Computed values

- D022 Al3Nb(112) [No. 139], terminated by Al3Nb over Al3Nb: DFT-r2SCAN vacuum work function 4.30 eV
- Au4Sr2Ge3Si(001) [No. 115], terminated by half a plane of Au over Ge: DFT-r2SCAN vacuum work function 4.60 eV
- CoZr4P(100) [No. 124], terminated by half a plane of P over Zr: DFT-r2SCAN vacuum work function 3.90 eV
- Cu2MnAlSe4 [I-4], (110) surface, ending in CuAlSe2 over CuMnSe2: DFT-r2SCAN vacuum work function 5.55 eV
- Zr3C2O(001) [No. 12], terminated by CO2 over 3 Zr: DFT-r2SCAN vacuum work function 6.24 eV
- Be12Nb(101) [No. 139], terminated by Be over 4 Be: DFT-r2SCAN vacuum work function 4.89 eV
- Pt2Hf2Mg(110) [No. 127], terminated by 2 Mg over Hf: DFT-r2SCAN vacuum work function 3.92 eV
- Ir2CaGe2(001) [No. 139], terminated by Ca over Ge: DFT-r2SCAN vacuum work function 2.27 eV
- ScRu3C [Pm-3m], (100) surface, ending in Ru2C over ScRu: DFT-r2SCAN vacuum work function 4.95 eV
- NiAs-type SnIr(10-11), terminated by half a plane of Ir over Sn: DFT-r2SCAN vacuum work function 4.53 eV
- CuGePS(0001) [No. 160], terminated by P over Ge: DFT-r2SCAN vacuum work function 5.27 eV
- SrCo2Sn8 [Cccm], (110) surface, ending in half a plane of Sn over Sr: DFT-r2SCAN vacuum work function 3.93 eV
- Mg4Pt3Au [P4/mmm], (100) surface, ending in Mg (out of 4 Mg) over PtAu (out of Pt3Au) and 4 Mg: DFT-r2SCAN vacuum work function 3.54 eV
- Al2Pt2Sr(103) [No. 139], terminated by Al over Pt: DFT-r2SCAN vacuum work function 3.62 eV
- NbPtSi [Pnma], (001) surface, ending in Nb over Si: DFT-r2SCAN vacuum work function 4.51 eV
- InIr2RhMg2Y3(031) [No. 38], terminated by Mg over 2 Y: DFT-r2SCAN vacuum work function 2.98 eV
- Al3Rh4Hf(0001) [No. 166], terminated by Rh over Al, Rh and Hf: DFT-r2SCAN vacuum work function 4.54 eV
- skutterudite Pt4LaGe12(100), terminated by Ge (out of 4 Ge) over LaGe4, 4 Ge and 4 Pt: DFT-r2SCAN vacuum work function 4.08 eV
- Sc5As4Te(001) [No. 71], terminated by half a plane of ScTe over As: DFT-r2SCAN vacuum work function 3.52 eV
- Sr2Pd3P3 [Immm], (100) surface, ending in Sr2Pd3P3 over Sr2Pd3P3: DFT-r2SCAN vacuum work function 3.58 eV
- Al2FeZr6(11-20) [No. 189], terminated by Zr over 2 Zr: DFT-r2SCAN vacuum work function 3.62 eV
- CuMg4La(11-20) [No. 189], terminated by half a plane of Mg over 2 La: DFT-r2SCAN vacuum work function 2.94 eV
- Mn3Si(001) [No. 59], terminated by 2 Mn over Si: DFT-r2SCAN vacuum work function 4.19 eV
- Sn6NiHo2(010) [No. 65], terminated by Ho over Sn: DFT-r2SCAN vacuum work function 2.77 eV
- Co4YB4(001) [No. 137], terminated by Y over 2 Co: DFT-r2SCAN vacuum work function 2.30 eV
- InAu2(001) [No. 139], terminated by Au over In: DFT-r2SCAN vacuum work function 4.45 eV
- Ni3Ge2(001) [No. 51], terminated by Ge over 2 Ni: DFT-r2SCAN vacuum work function 4.55 eV
- TiSi(010) [No. 63], terminated by Ti over Si: DFT-r2SCAN vacuum work function 3.49 eV
- Ba(BF4)3 [P63/m], (10-10) surface, ending in 2 F (out of 3 F) over B, 2 F, 2 F, B, 3 F and F: DFT-r2SCAN (remark: The work function lies outside the usual range, so it may be wrong) vacuum work function 10.70 eV
- Ir3InBa4O12(001) [No. 12], terminated by half a plane of In over O: DFT-r2SCAN vacuum work function 4.58 eV
- Ta5Ba3O15(100) [No. 127], terminated by TaO (out of TaO2) over O (out of TaO2), Ba, O, O, TaO, O, O, BaTaO, O, O, TaO, O, O, Ba and TaO2: DFT-r2SCAN vacuum work function 3.30 eV
- SnAu2Ho2(100) [No. 136], terminated by half a plane of Sn over 2 Au: DFT-r2SCAN vacuum work function 4.23 eV